Calculated properties

Crystal  Case  Theory  Remark  Result
GaN(0001) surface with hydrogen adatoms  neutral Sb atom on N's site, H on three top atoms in four, 1.05 nm² cell  r2SCAN+rVV10  includes a rearrangement of the surface  second-layer Sb Bader charge -0.12 e; net Bader charge of the antimony atom in the fourth atomic layer -0.78 e
amorphous indium gallium zinc oxide with an atomic ratio of In:Ga:Zn = 2:3:1  Ga atom (bonded to 6 O at 1.92 to 2.09 Å), defect-free, quenched sample 4  HSE06 on r2SCAN geometries  such values missed their lab check; a learned potential made the glass  nuclear quadrupole coupling constant C_Q of ⁷¹Ga -11.7 MHz